DFT results

SiSeO [No. 144] | GLLB-SC | computed smallest direct gap 4.865 eV
C₂₀H₁₄N₂S₆ [No. 14], at 1.5 GPa | rVV10 | computed band gap 0.6 eV
TaPt2S3Se3 [Cm], +3.6% biaxial strain in the (100) plane | r2SCAN+D3(BJ) | longest distance from Ta to its first shell of neighbours 3.049 Å | strain normal to the (100) plane -4.052 %
ZnAg₂SiSe₂Te₂ [No. 5] | MACE-MPA-0 (machine-learned potential) | energy of formation -0.3 eV/atom
AlTi₃N₂ [No. 194] | LDA (remark: doubtful: it includes the strain energy of another functional's geometry) | energy of formation -1.7 eV/atom
ordered Mo₀.₇₅W₀.₂₅O₃ [No. 8], +2% biaxial strain in the (001) plane | HSEsol | computed band gap 3.2 eV
ordered GaP₀.₃₇₅Sb₀.₆₂₅ [No. 156] | BEEF-vdW | energy of formation -0.2 eV/atom
AlMnRuZr [No. 216], -1.6% uniaxial strain along [001] | PBEsol+DMFT | largest lasting moment of a d shell in the paramagnet 2.203 μB | largest instantaneous moment of a d shell 2.718 μB
Ag4Zn2TiGeS8 [C2] | SevenNet-0 (machine-learned potential) | volume 22 Å³/atom
Cu₄Pt₃ [No. 160] | HSE12s | density of states within about 0.2 eV of the Fermi level 0.312 states/eV per atom
NiSrSO₆ [No. 149] | HSE06 | volume 11 Å³/atom
PdMn₃Ti₄ [No. 123], +1.6% uniaxial strain along [110] | LDA | net moment 0.1 μB/atom